Computed values

We ran DFT-PBEsol on t-zirconium dioxide(100) surface (7.2 Å thick film) and found that its calculated bandgap is 3.48 eV. In the lab, bulk ZrO2 (tetragonal, P42/nmc) shows a band gap of 5.8 eV.

We ran hybrid DFT (HSE06) on the (001) surface of anhydrite (CaSO4) (Cmcm) (14.0 Å film) and found that its calculated bandgap is 7.23 eV.

When the (11-20) surface of Cd2PI (R3m) (6.5 Å film) is calculated with DFT (LDA), the calculated bandgap is 1.50 eV.

When In$_2$Ga$_2$PSb$_3$ (Amm2) is calculated with PBE+D3(BJ), the calculated bandgap is 0.00 eV.

We ran HSE06@PBE on CsKH$_2$F$_4$(100) surface (I422) (14.8 Å thick film) (remark: doubtful: the cells may differ in a second way, such as a distortion that only some of them made, so their differences needn't come from the stated change) and found that its calculated bandgap is 8.47 eV.

We ran DFT-PBE on RuNiSnSi(100) surface (Pmn2$_1$) (7.4 Å thick film) and found that its calculated bandgap is 0.00 eV.

We ran HSE06@PBE on cinnabar-type mercuric telluride(10$\bar{1}$0) surface (6.9 Å thick film) and found that its calculated bandgap is 1.22 eV. Experimentally, bulk HgTe (F-43m) has a band gap of 0.0 eV (300 K).

We ran HSE06@PBE on LuAlTa$_2$O$_8$ (Immm) and found that its calculated bandgap is 4.48 eV.